DFT results

formula & space group & functional & result \\
\hline
Ga1 Ge2 V1 & P6$_{3}$mc, no. 186 & DFT (PBE) & volume 18.6 Å³ per atom \\
Nb1 O8 Ta1 V2 & C2/m, no. 12 & MACE-MPA-0 (machine-learned potential) & shear modulus (Hill average) 71.01 GPa; Young's modulus (Hill average) 188.0 GPa \\
Ga4 S1 Se2 Te1 & P3m1, no. 156 & SevenNet-l3i5+D3(BJ) (machine-learned potential) & bulk modulus 29 GPa \\
HfSn2GeO8 & Cmm2 & GW (G₀W₀@PBEsol) & calculated band gap 3.53 eV \\